DFT results

TiMoSi₂ in Pmm2 / LDA / formation energy per atom -0.46 eV/atom
AgBiOSe in P4/nmm / HSE06+D3(BJ) / formation energy per atom -0.69 eV/atom